compound & symmetry & system & functional & remark & result \\
\hline
O grain-boundary diffusion in fcc Ir along the Σ5 (310)[001] symmetric tilt boundary & - & - & RPBE & the same calculation in r2SCAN missed its lab check & migration barrier of the interstitial O (along [001]) 1.35 eV; migration barrier of the interstitial O (along [1-30]) 0.93 eV \\
substitutional defect Ti_W in an unsupported 2H-WTe$_{2}$ sheet one monolayer thick & - & - & hybrid DFT (HSE06) & such values missed their lab check & transition level above valence band (-1/-2) 1.31 eV; transition level below conduction band (-1/-2) 0.22 eV; transition level relative to the vacuum level (-1/-2) -3.69 eV \\
Zr dopant in an asymmetrical Σ9 [1$\bar{1}$0] (111)/($\bar{1}$$\bar{1}$5) tilt grain boundary of FCC Cu & - & 1.00 nm² per solute atom & DFT (r2SCAN) & only its sign was checked against measurements & Rice-Wang change in the work of separation per solute atom (negative if embrittling) (solute at its most stable site on either fracture surface) 0.21 eV; change in the work of separation per area (solute at its most stable site on either fracture surface) 0.03 J/m² \\
clean TiN(100) & - & surface Ti atom (bonded to 5 N, and to Al of the adsorbate; 0.1 Å below the adsorbate-free surface's top heavy atom) beside the adsorbed product of the step AlCl3 → AlCl2* + Cl*, adsorbed at an areal density of 0.86/nm² & r²SCAN+rVV10 & the product may have lower forms & shortest bond length Ti-N 2.00 Å; longest bond length Ti-N 2.26 Å; bond length Ti-Al (to the adsorbate) 2.55 Å \\
Ru2Al3 & I4/mmm & S trapped at a vacancy of Al, the lowest of the inequivalent Al sites & PBEsol on rescaled r²SCAN geometries & not checked against measurements & log10 of the vacancies per host atom needed to trap half of the S (100 °C) -65.7; log10 of the vacancies per host atom needed to trap half of the S (400 °C) -36.7; log10 of the vacancies per host atom needed to trap half of the S (800 °C) -23.3 \\
monoclinic O$_{2}$Zr & - & point defect $\mathrm{Mo_{Zr}}$, charge 0, spin 1, about C1 symmetry, nucleus: O with 1 Mo at 2.02 Å and 2 Zr at 2.07 to 2.17 Å, 2.02 Å from the atom with the most spin & r²SCAN on HSE06 geometries & - & quadrupole coupling eQVzz/h of ¹⁷O -2.11 MHz; net spin on the atom (in its Voronoi cell) 0.050 electrons \\
non-crystalline HfO$_{2}$ on top of a single WS$_{2}$ monolayer & - & O vacancy (charge +1; spin moment 1 μB; 3.2 Å into the amorphous HfO2 from the interface; nearest its centre are Hf at 1.9 Å, Hf at 2.0 Å and O at 2.4 Å) in a stack & PBEsol on HSE06+D3(BJ) geometries & atoms' shifts narrowly missed their lab check; one small model of the interface & initial-state O 1s binding-energy shift caused by the defect (one atom 3.6 Å from the defect's centre) 0.10 eV \\
monoclinic HfO2 & P21/c & Be on Hf's site, charge -1, spin 1/2, about C1 symmetry, nucleus: Hf with 7 O at 2.02 to 2.25 Å, 4.23 Å from the atom with the most spin & hybrid DFT (HSE06) & this charge is never the stable one; the isotropic part lacks core polarization & principal ¹⁷⁷Hf hyperfine value (smallest in size) 25.2 MHz; principal ¹⁷⁷Hf hyperfine value (middle in size) 25.4 MHz; principal ¹⁷⁷Hf hyperfine value (largest in size) 40.2 MHz \\
Si & - & $\mathrm{B_{Si}}$-$\mathrm{Te_{Si}}$ associate, charge 0, spin 1/2, about Cs symmetry, nucleus: Si with 4 Si at 2.35 to 2.36 Å, 5.78 Å from the atom with the most spin, mean of 4 alike & hybrid DFT (HSE06) & the cell is far too small for this state; sensitive to the k-mesh; the isotropic part lacks core polarization & isotropic ²⁹Si hyperfine coupling a -19.2 MHz; axial ²⁹Si hyperfine coupling b (A∥ = a + 2b) -0.26 MHz \\
AlN(10$\bar{1}$0) passivated by one OH on each outermost Al and one H on each outermost N, after replacing 4.3 OH per nm² by Br & - & reaction OH(surface) + 1/2 Br2(g) → Br(surface) + 1/2 O2(g) + 1/2 H2(g), in-plane supercell area: 0.93 nm2 & RPBE//r²SCAN+rVV10 & not checked against measurements; the starting surface has a lower form & mean reaction energy (from zero up to this coverage) 2.00 eV \\
a 4-atom Ru cluster on θ-TaN(0001), with a full layer of NH in the places of the next N & - & lowest form found, unreacted with the surface & RPBE & the same calculation in r2SCAN+rVV10 missed its lab check; the intact adatom is only metastable; rests on an intact structure that is metastable against reacting with the surface; an idealized termination & binding energy per atom against isolated adatoms (positive if bound) 1.23 eV; energy to detach one atom as an isolated adatom 2.09 eV \\
amorphous In-Ga-Zn oxide (In:Ga:Zn = 3:1:2) & - & O atom (neighbours Ga at 1.88 Å (which has 3 O), Ga at 1.90 Å (4 O), Ga at 1.95 Å (4 O); 2.96 Å from the defect) at an O vacancy with one H 2.2 Å away (charge 0; as H on metal; the missing O was bonded to 2 In and 1 Ga; the metals nearest to the vacant site are Ga at 1.7 Å, In at 2.0 Å, In at 2.4 Å, Ga at 3.4 Å and Zn at 3.5 Å) & DFT (r2SCAN) & a learned potential made the glass; this form is never the stable one in HSE06 & net s spin on the atom (in its PAW sphere) 0.005 electrons; net p spin on the atom (in its PAW sphere) 0.041 electrons \\
ordered In$_{0.125}$Al$_{0.875}$N & Cm, #8 & point defect $\mathrm{Pt_{Al}}$, ordered compound, not a random alloy, Wyckoff site 2a, 4 × N at d$_{avg}$ = 1.91 Å & DD-RSH-CAM & spin-orbit coupling matters here, and is left out; less sure for a partly filled d or f shell & transition level above valence band (+2/+1) 0.71 eV; transition level below conduction band (+2/+1) 4.51 eV; transition level above valence band (+1/0) 1.66 eV; transition level below conduction band (+1/0) 3.56 eV; transition level above valence band (0/-1) 2.94 eV; transition level below conduction band (0/-1) 2.28 eV \\
Ga-Zn-O in the amorphous phase (Ga:Zn at. ratio 1:2) & - & Zn atom (bonded to 4 O; 3.63 Å from the defect) at an O vacancy (charge 0; the missing O was bonded to 1 Ga and 2 Zn; nearest metals Ga at 1.5 Å, Zn at 1.5 Å, Zn at 1.9 Å, Ga at 3.0 Å and Zn at 3.3 Å) & DFT (r2SCAN) & such values missed their lab check; a learned potential made the glass & quadrupole coupling C_Q of ⁶⁷Zn 25.4 MHz; field-gradient asymmetry η 0.23 \\
a C vacancy near the interface of nitrided SiO2 on the polar faces of 4H-SiC & - & 3.2 Å into the 4H-SiC from interface 2, the C face, (000-1), of 4H-SiC against nitrided SiO2, at a site bonded to 4 Si & DFT (r2SCAN) & one site in one model; includes a wider rearrangement of the stack; the carrier is trapped on other atoms nearby; involves a charge that breaks a bond of the interface's own; the same calculation in HSE06 missed its lab check & transition level above valence band of 4H-SiC (+1/0) 0.90 eV; transition level above valence band of 4H-SiC (0/-1) 2.07 eV \\
a-InGaZnO (In:Ga:Zn = 2:1:3) & - & O atom (bonded to 1 In, 2 Ga and 1 Zn; 3.05 Å from the defect) at an O vacancy (charge 0; the missing O was bonded to 3 In; nearest metals In at 1.9 Å, In at 2.0 Å, In at 2.6 Å, Ga at 2.7 Å and Ga at 3.2 Å) & DFT (r2SCAN) & such values missed their lab check; a learned potential made the glass & quadrupole coupling C_Q of ¹⁷O -2.09 MHz; field-gradient asymmetry η 0.49 \\